Crystal	Space group	Method	Result
HfAt$_2$O$_7$	Cmcm	r²SCAN	effective mass of holes in the b direction 0.35 m₀; hole effective mass along the a axis 1.8 m₀; m$_h$* along c 8.6 m₀
K2IrTe3O12	C2/m	r²SCAN	m$_h$* along c 1.2 m₀; effective mass of holes in the b direction 9.1 m₀
La2Si2O7	P1	r²SCAN	hole mass 7° off the c-axis 3.6 m₀; hole mass 9° off the bc-plane normal 9.9 m₀; hole effective mass at 5° from the normal to the ac plane 39 m₀
AgCuAl2S4	I-42m	r²SCAN	hole eff. mass (ab plane) 1.6 m₀; m$_h$* along c 1.2 m₀
Bi2MgTiO6	P1	r²SCAN	hole effective mass at 9° from [110] 1.0 m₀; hole effective mass at 10° from [1$\bar{1}$0] 1.8 m₀; hole effective mass at 9° from the c* axis 3.2 m₀
Na$_3$Ga(PO$_4$)$_2$	P$\bar{1}$	r²SCAN	hole effective mass at 11° from [101] 37 m₀
Rb$_3$CoO$_2$	Pnma	r²SCAN	effective mass of holes in the b direction 34 m₀; m$_h$* along c 45 m₀
RbSn	I4$_1$/acd	r²SCAN	hole eff. mass (ab plane) 0.80 m₀; m$_h$* along c 0.73 m₀
RbO3	P21	r²SCAN	hole effective mass at 6° from [10$\bar{1}$] 9.0 m₀; effective mass of holes in the b direction 12 m₀; hole effective mass at 19° from [101] 28 m₀
C$_{13}$H$_{12}$N$_4$O	P2$_1$	r2SCAN+rVV10	hole effective mass along the a axis 6.0 m₀; effective mass of holes in the b direction 10 m₀
C$_{14}$H$_{14}$B$_2$N$_2$NiO$_8$S$_4$	P$\bar{1}$	r2SCAN+rVV10	hole effective mass along the a axis 2.1 m₀
Cs2PtBr4Cl2	I4/mmm	r2SCAN+rVV10	hole eff. mass (ab plane) 0.84 m₀